{"compound": "ordered RbCl0.8I0.2(100) surface", "space_group": "C2/m, No. 12", "system": "13.7 Å thin film", "method": "HSE06", "VBM depth below vacuum [eV]": 5.1}
{"compound": "AuBiO2", "system": "(001) film, about 12 Å thick (on the ordered crystal's own axes), with Sb for the outermost Bi", "method": "MGGAC", "calculated electronic band gap [eV]": 1.7}